Calculated properties

compound & symmetry & functional & result \\
\hline
intermetallic Ta$_{2}$FePtSn$_{2}$ & I$\bar{4}$2d & r2SCAN & Sn 5s PDOS per atom integrated over occupied states 1.3; DOS-weighted average of E − E$_{VBM}$ over occupied Sn 5s states -8.06 eV; Sn 5p PDOS per atom integrated over occupied states 3.0; DOS-weighted average of E − E$_{VBM}$ over occupied Sn 5p states -3.17 eV \\
intermetallic La$_{4}$CoPd & C2/c & r2SCAN & La 5d PDOS per atom integrated over occupied states 2.3; band center ε_5d − E$_{F}$ of occupied La states -1.53 eV; La 4f PDOS per atom integrated over occupied states 0.2; band center ε_4f − E$_{F}$ of occupied La states -1.44 eV; Co 3d PDOS per atom integrated over occupied states 7.9; band center ε_3d − E$_{F}$ of occupied Co states -1.81 eV \\
sodium silver osmium chloride NaAg$_{2}$OsCl$_{8}$ & P2/m & r2SCAN+rVV10 & Ag 4d PDOS per atom integrated over occupied states 9.8; band center ε_4d − E$_{F}$ of occupied Ag states -2.54 eV; Os 5d PDOS per atom integrated over occupied states 6.0; band center ε_5d − E$_{F}$ of occupied Os states -4.00 eV; Cl 3p PDOS per atom integrated over occupied states 5.4; band center ε_3p − E$_{F}$ of occupied Cl states -3.19 eV \\
cesium platinum neptunium oxide Cs$_{2}$PtNpO$_{6}$ & I4/mmm & r2SCAN & Cs 5p PDOS per atom integrated over occupied states 5.9; DOS-weighted average of E − E$_{VBM}$ over occupied Cs 5p states -7.31 eV; Pt 5d PDOS per atom integrated over occupied states 7.6; DOS-weighted average of E − E$_{VBM}$ over occupied Pt 5d states -3.78 eV; Np 6d PDOS per atom integrated over occupied states 1.7; DOS-weighted average of E − E$_{VBM}$ over occupied Np 6d states -4.02 eV \\
BiRbIF$_{3}$ & C2/m & r2SCAN & Rb 4p PDOS per atom integrated over occupied states 6.0; DOS-weighted average of E − E$_{VBM}$ over occupied Rb 4p states -9.17 eV; Bi 6s PDOS per atom integrated over occupied states 1.8; DOS-weighted average of E − E$_{VBM}$ over occupied Bi 6s states -9.05 eV; Bi 6p PDOS per atom integrated over occupied states 1.3; DOS-weighted average of E − E$_{VBM}$ over occupied Bi 6p states -4.54 eV \\
Y2Pd4AlSn3 & P-4m2 & r2SCAN & Y 4d PDOS per atom integrated over occupied states 1.9; band center ε_4d − E$_{F}$ of occupied Y states -2.09 eV; Pd 4d PDOS per atom integrated over occupied states 9.3; band center ε_4d − E$_{F}$ of occupied Pd states -3.54 eV; Al 3p PDOS per atom integrated over occupied states 2.2; band center ε_3p − E$_{F}$ of occupied Al states -3.14 eV \\
thallium lead mercury selenide Tl$_{2}$PbHg$_{2}$Se$_{4}$ & C2/m & r2SCAN+rVV10 & Tl 6s PDOS per atom integrated over occupied states 1.9; DOS-weighted average of E − E$_{VBM}$ over occupied Tl 6s states -4.78 eV; Tl 6p PDOS per atom integrated over occupied states 1.0; Pb 6s PDOS per atom integrated over occupied states 2.0; DOS-weighted average of E − E$_{VBM}$ over occupied Pb 6s states -7.37 eV; Pb 6p PDOS per atom integrated over occupied states 1.7 \\
intermetallic La$_{4}$Cu$_{2}$Ag$_{5}$ & P2/m & r2SCAN & La 5d PDOS per atom integrated over occupied states 2.3; band center ε_5d − E$_{F}$ of occupied La states -2.04 eV; La 4f PDOS per atom integrated over occupied states 0.1; band center ε_4f − E$_{F}$ of occupied La states -1.93 eV; Cu 3d PDOS per atom integrated over occupied states 9.7; band center ε_3d − E$_{F}$ of occupied Cu states -3.17 eV \\
Tl2CdSiS4 & I-42m & r2SCAN+rVV10 & Tl 6s PDOS per atom integrated over occupied states 1.8; DOS-weighted average of E − E$_{VBM}$ over occupied Tl 6s states -4.16 eV; Tl 6p PDOS per atom integrated over occupied states 1.0; Cd 4d PDOS per atom integrated over occupied states 10; DOS-weighted average of E − E$_{VBM}$ over occupied Cd 4d states -8.07 eV; Si 3p PDOS per atom integrated over occupied states 2.2 \\
V2Co12P7 & P-6 & r2SCAN & V 3d PDOS per atom integrated over occupied states 4.0; band center ε_3d − E$_{F}$ of occupied V states -1.61 eV; Co 3d PDOS per atom integrated over occupied states 7.9; band center ε_3d − E$_{F}$ of occupied Co states -2.45 eV; P 3p PDOS per atom integrated over occupied states 3.8; band center ε_3p − E$_{F}$ of occupied P states -5.75 eV \\
palladium rhodium selenide PdRhSe$_{3}$ & R$\bar{3}$ & r2SCAN & Pd 4d PDOS per atom integrated over occupied states 8.9; band center ε_4d − E$_{F}$ of occupied Pd states -3.60 eV; Rh 4d PDOS per atom integrated over occupied states 8.0; band center ε_4d − E$_{F}$ of occupied Rh states -2.86 eV; Se 4p PDOS per atom integrated over occupied states 4.3; band center ε_4p − E$_{F}$ of occupied Se states -3.76 eV \\
C$_{14}$H$_{12}$S$_{6}$ & C2/c & r2SCAN+rVV10 & C 2p PDOS per atom integrated over occupied states 3.1; H 1s PDOS per atom integrated over occupied states 0.6; DOS-weighted average of E − E$_{VBM}$ over occupied H 1s states -6.08 eV; S 3p PDOS per atom integrated over occupied states 3.9; DOS-weighted average of E − E$_{VBM}$ over occupied S 3p states -4.84 eV \\
cesium gold iodide Cs$_{6}$Au$_{5}$I & C2/m & r2SCAN & Cs 5p PDOS per atom integrated over occupied states 6.0; DOS-weighted average of E − E$_{VBM}$ over occupied Cs 5p states -7.66 eV; Au 5d PDOS per atom integrated over occupied states 10; DOS-weighted average of E − E$_{VBM}$ over occupied Au 5d states -1.23 eV; I 5p PDOS per atom integrated over occupied states 5.7; DOS-weighted average of E − E$_{VBM}$ over occupied I 5p states -1.16 eV \\
Cs$_{2}$OSeCl$_{4}$ & Cmcm & r2SCAN+rVV10 & Cs 5p PDOS per atom integrated over occupied states 6.0; DOS-weighted average of E − E$_{VBM}$ over occupied Cs 5p states -6.06 eV; O 2p PDOS per atom integrated over occupied states 4.7; DOS-weighted average of E − E$_{VBM}$ over occupied O 2p states -2.61 eV; Se 4p PDOS per atom integrated over occupied states 2.3; DOS-weighted average of E − E$_{VBM}$ over occupied Se 4p states -4.53 eV \\
RuLaCa$_{2}$O$_{6}$ & Pc & r2SCAN & La 5d PDOS per atom integrated over occupied states 1.2; DOS-weighted average of E − E$_{VBM}$ over occupied La 5d states -2.92 eV; La 4f PDOS per atom integrated over occupied states 0.2; DOS-weighted average of E − E$_{VBM}$ over occupied La 4f states -1.99 eV; Ru 4d PDOS per atom integrated over occupied states 5.5; DOS-weighted average of E − E$_{VBM}$ over occupied Ru 4d states -4.05 eV \\
SrNi(CN)$_{4}$·5H$_{2}$O & C2/m & r2SCAN+rVV10 & N 2p PDOS per atom integrated over occupied states 3.7; DOS-weighted average of E − E$_{VBM}$ over occupied N 2p states -3.40 eV; H 1s PDOS per atom integrated over occupied states 0.4; DOS-weighted average of E − E$_{VBM}$ over occupied H 1s states -7.75 eV \\